First-principles data

compound, case, functional, remark, shortest pseudocubic lattice parameter [Å], intermediate pseudo-cubic cell parameter [Å], pseudocubic long-axis length [Å]
tetragonal P42/nmc Hf0.5Zr0.5O2 with Te substituting 3.12% of the cations, "unstressed, disorder represented by a single Zr16Hf15TeO64 quasirandom cell", r2SCAN+rVV10, not checked against measurements, 5.077, 5.078, 5.202
Hf0.5Zr0.5O2:Sr (6.25 cat%) in the monoclinic P21/c phase with compensating V_O on 3.12% of sites, "epitaxially strained to the (001) plane of the polar phase at -2% biaxial strain, in its own lowest-energy orientation, single Hf15Zr15Sr2O62 SQS", r²SCAN, not checked against measurements, 4.957, 5.184, 5.396
antipolar Pbca phase of HfO2 with 6.25% Ce substitution on the cation sublattice, "epitaxially strained to the (001) plane of the polar phase at -1% biaxial strain, in its own lowest-energy orientation, single Hf30Ce2O64 SQS", GGA-PBEsol, not checked against measurements, 4.995, 5.098, 5.195
antipolar Pbca phase of Hf0.5Zr0.5O2 with 6.25% Si substitution on the cation sublattice, "epitaxially strained to the (111) plane of the polar phase at -2% biaxial strain, in its own lowest-energy orientation, single Hf15Zr15Si2O64 SQS", r²SCAN, not checked against measurements, 4.983, 5.047, 5.195
"(In, Nb) co-doped monoclinic HfO2 (P21/c) with 6.25% In and 6.25% Nb on the cation sites", "unstressed, disorder represented by a single Hf28In2Nb2O64 quasirandom cell", LDA, not checked against measurements, 5.045, 5.141, 5.212
"antipolar orthorhombic (Pbca) Hf0.5Zr0.5O2 doped with 9.38 cat.% Pb, charge-compensated by oxygen vacancies on 4.69% of the O sites", "unstressed, disorder represented by a single Zr15Hf14Pb3O61 quasirandom cell", GGA-PBEsol, not checked against measurements, 4.994, 5.132, 5.274
monoclinic (P21/c) ZrO2 with Tb on 6.25% of the cation sites and compensating vacancies on 1.56% of the O sites, "stress-free, one quasi-random Zr30Tb2O63 cell", GGA-PBEsol, not checked against measurements, 5.166, 5.217, 5.325
Sn-doped monoclinic ZrO2 (P21/c) with 6.25% of cation sites doped and uncompensated O vacancies on 3.12% of O sites, "unstressed, disorder represented by a single Zr30Sn2O62 quasirandom cell", HSE, not checked against measurements, 5.126, 5.210, 5.326
6.25 cat.% Y-doped tetragonal ZrO2 (P42/nmc) with 1.56% compensating plus 3.12% uncompensated vacancies on the O sites, "unstressed, disorder represented by a single Zr30Y2O61 quasirandom cell", GGA-PBEsol, not checked against measurements, 5.078, 5.089, 5.147
"cerium-doped tetragonal ZrO2 (space group P42/nmc) with clustered, neighbouring dopants occupying 12.5% of the cation sites", "variable-cell relaxation to zero stress, Zr28Ce4O64 supercell", GGA-PBEsol, -, 5.111, 5.111, 5.211
HfO2:Ce (3.12 cat%) in the monoclinic P21/c phase, "unstressed, disorder represented by a single Hf31CeO64 quasirandom cell", r2SCAN+rVV10, -, 5.105, 5.195, 5.272
"antipolar orthorhombic (Pbca) ZrO2 doped with 9.38 cat.% Ba, charge-compensated by oxygen vacancies on 4.69% of the O sites", "unstressed, disorder represented by a single Zr29Ba3O61 quasirandom cell", r2SCAN+rVV10, not checked against measurements, 5.069, 5.197, 5.296
tetragonal (P42/nmc) ZrO2 with Ce on 18.8% of the cation sites, "stress-free, one quasi-random Zr26Ce6O64 cell", HSE, not checked against measurements, 5.140, 5.141, 5.250
"antipolar orthorhombic (Pbca) HfO2 with Zr on 25% of the cation sites, with the dopants filling adjacent cation planes in turn, normal to the polar phase's c axis", "variable-cell relaxation to zero stress, Hf24Zr8O64 supercell", r²SCAN, -, 5.016, 5.071, 5.239
tetragonal (P42/nmc) ZrO2, "clamped to the polar phase's (101) plane at -2% biaxial strain, in its own lowest orientation", LDA, not checked against measurements, 4.916, 5.052, 5.121
t-phase HfO2 (space group P42/nmc), "in-plane lattice fixed to the polar phase's (111) plane at 0% biaxial strain, most stable orientation of this phase", r2SCAN+rVV10, not checked against measurements, 5.043, 5.045, 5.184
monoclinic (P21/c) ZrO2 with Fe on 6.25% of the cation sites and compensating vacancies on 1.56% of the O sites, "stress-free, one quasi-random Zr30Fe2O63 cell", r²SCAN, not checked against measurements, 5.153, 5.198, 5.331
ZrO2 in the tetragonal P42/nmc phase with 12.5% lutetium and 12.5% niobium substitution on the cation sublattice, "unstressed, disorder represented by a single Zr24Lu4Nb4O64 quasirandom cell", r²SCAN, not checked against measurements, 5.103, 5.120, 5.215
strontium-doped tetragonal HfO2 (space group P42/nmc) with Sr on 9.38% of its cation sites and compensating vacancies on 4.69% of its O sites, "unstressed, disorder represented by a single Hf29Sr3O61 quasirandom cell", GGA-PBEsol, "not checked against measurements; the tetragonal cell is distorted, and is tetragonal only on average", 5.097, 5.122, 5.150
yttrium-doped tetragonal HfO2 (space group P42/nmc) with Y on 6.25% of its cation sites and compensating vacancies on 1.56% of its O sites, "epitaxially strained to the (001) plane of the polar phase at +2% biaxial strain, in its own lowest-energy orientation, single Hf30Y2O63 SQS", r2SCAN+rVV10, "not checked against measurements; the tetragonal cell is distorted, and is tetragonal only on average", 5.071, 5.135, 5.350
t-phase Hf0.5Zr0.5O2 (space group P42/nmc), "unstressed, disorder represented by a single Hf16Zr16O64 quasirandom cell", GGA-PBEsol, -, 5.057, 5.057, 5.173
monoclinic (P21/c) ZrO2 with Al on 6.25% and Si on 3.12% of cation sites and compensating vacancies on 1.56% of O sites, "unstressed, disorder represented by a single Zr29Al2SiO63 quasirandom cell", r²SCAN, not checked against measurements, 5.135, 5.143, 5.368
6.25 cat.% La + 3.12 cat.% Si co-doped tetragonal ZrO2 (P42/nmc) with compensating O vacancies on 1.56% of O sites, "unstressed, disorder represented by a single Zr29La2SiO63 quasirandom cell", r2SCAN+rVV10, not checked against measurements, 5.120, 5.120, 5.195
"Pca2₁ Hf0.5Zr0.5O2 with 6.25% Al on cation sites, compensated by vacancies on 1.56% of O sites", "epitaxially strained to the (111) plane of the polar phase at +3% biaxial strain, in its own lowest-energy orientation, single Hf15Zr15Al2O63 SQS", GGA-PBEsol, not checked against measurements; the best-oriented polar phase is strongly distorted, 5.075, 5.116, 5.234
"Al/Ta-codoped HfO2 in the antipolar Pbca phase, 3.12 cation% Al and 3.12 cation% Ta", "unstressed, disorder represented by a single Hf30AlTaO64 quasirandom cell", r2SCAN+rVV10, not checked against measurements, 4.979, 5.035, 5.201
monoclinic (P21/c) ZrO2 with S on 6.25% of the anion sites, "stress-free, Zr32O60S4 cell", HSE, not checked against measurements, 5.206, 5.251, 5.294
"antipolar orthorhombic (Pbca) HfO2 doped with 6.25 cat.% Al, charge-compensated by oxygen vacancies on 1.56% of the O sites", "epitaxially strained to the (111) plane of the polar phase at +1% biaxial strain, in its own lowest-energy orientation, single Hf30Al2O63 SQS", GGA-PBEsol, not checked against measurements, 5.008, 5.035, 5.218
"antipolar orthorhombic (Pbca) HfO2 doped with 9.38 cat.% Ba, charge-compensated by oxygen vacancies on 4.69% of the O sites", "unstressed, disorder represented by a single Hf29Ba3O61 quasirandom cell", LDA, not checked against measurements, 4.988, 5.093, 5.224
"(Y, Sc)-codoped HfO2 in the antipolar Pbca structure (6.25% and 6.25% cation substitution, respectively, with compensating vacancies at 3.12% of O sites)", "unstressed, disorder represented by a single Hf28Y2Sc2O62 quasirandom cell", LDA, not checked against measurements, 4.980, 5.045, 5.172
"(Al, Ce)-codoped ZrO2 in the antipolar Pbca structure (6.25% and 3.12% cation substitution, respectively, with compensating vacancies at 1.56% of O sites)", "unstressed, disorder represented by a single Zr29Al2CeO63 quasirandom cell", r2SCAN+rVV10, not checked against measurements, 5.038, 5.085, 5.234
6.25 cat.% La + 6.25 cat.% Ga co-doped tetragonal ZrO2 (P42/nmc) with compensating O vacancies on 3.12% of O sites, "unstressed, disorder represented by a single Zr28La2Ga2O62 quasirandom cell", r²SCAN, not checked against measurements, 5.126, 5.178, 5.182
ZrO2:Al (6.25 cat%) in the monoclinic P21/c phase with compensating V_O on 1.56% of sites, "epitaxially strained to the (001) plane of the polar phase at +1% biaxial strain, in its own lowest-energy orientation, single Zr30Al2O63 SQS", GGA-PBEsol, not checked against measurements, 5.084, 5.169, 5.293